{"formula": "gas-phase dissociative ionization e⁻ + MoMe(CO)2 → MoMe(CO)⁺ + CO + 2 e⁻", "xc": "PBE0-D3(BJ)//ωB97X-D3(BJ)", "remark": "not checked against measurements", "minimum energy thermochemically required for the reaction at 0 K [eV]": 8.76}